Q: What does r2SCAN+rVV10//rev-vdW-DF2 give for CH2CH2I(ads) → CH2CHI(ads) + H(ads) on the Mo(110) surface (remark: the same calculation in rev-vdW-DF2 missed its lab check; the path may rise further; only an estimate, as no saddle converged; a reactant or product has no intact minimum)?
A: The intrinsic activation energy of the surface step, from the adsorbed reactant is 0.13 eV.

Task: estimate the RPBE//rev-vdW-DF2 result for the reaction RuO(tmm)* → RuO* + tmm* on Ru(10-11) (tmm: trimethylenemethane) (remark: DFT didn't follow the whole path).
Answer: intrinsic activation energy of the surface step, from the adsorbed reactant 0.64 eV

Task: estimate the rev-vdW-DF2 result for the reaction RhCp(CO)2* → Rh(CO)2* + (Cp)* on Rh(111) precovered with 10.2 O per nm² (lateral cell area: 1.57 nm²) (remark: this method missed its lab check on clean surfaces' barriers; the barrier may be far too high, as the path may not begin at the reactant's lowest pose; DFT didn't follow the whole path).
Answer: intrinsic activation energy of the surface step, from the adsorbed reactant 2.61 eV and apparent activation energy relative to the gas-phase reactant 0.33 eV

Task: estimate the rev-vdW-DF2 result for Ir(CH2CHCH2)(ads) → Ir(CH2CCH2)(ads) + H(ads) on the Ir(111) surface (remark: this method missed its lab check).
Answer: intrinsic activation energy of the surface step, from the adsorbed reactant 0.97 eV